Computed values

β-ZrF4(100) with one added ZrF4 unit, reaction Zr* + F* + H2O(g) → Zr(OH)* + HF(g) at the added Zr atom (originally bonded to 6 F), 1.54 nm² cell / r²SCAN+rVV10 (remark: not checked against measurements) / reaction energy ΔE for taking up the ligand 0.22 eV
Y2O3 (bixbyite), (111) surface, no adsorbates, reaction YCl3(N2H4)* + N2H4(g) → YCl3(N2H4)2* at a top Y atom (originally bonded to 5 O), 1.94 nm² supercell / r²SCAN+rVV10 (remark: not checked against measurements; a state may be metastable) / reaction energy ΔE for taking up the ligand -0.85 eV
fluorinated monoclinic HfO2(-111) surface at a F coverage of 18.3 nm⁻², reaction Hf(HCOO)2* + F* + HCOOH(g) → Hf(HCOO)3* + HF(g) at a top Hf atom (originally bonded to 6 F; already out on the surface, 6.3 Å from its lattice site), rebuilt surface geometry, in-plane cell area 1.31 nm² / r²SCAN+rVV10 (remark: not checked against measurements; includes a rearrangement of the surface; the surface has many rebuilt forms, and lower ones may exist; the surface is metastable, as it has a lower form) / reaction energy ΔE for taking up the ligand 0.02 eV
glassy HfOF2, reaction Hf(CO)* + CO(g) → Hf(CO)2* at a top Hf atom (originally bonded to 6 F), 1.39 nm² supercell / rev-vdW-DF2//r²SCAN+rVV10 (remark: not checked against measurements; a state may be metastable; one site of one small amorphous model) / reaction energy ΔE for taking up the ligand -0.36 eV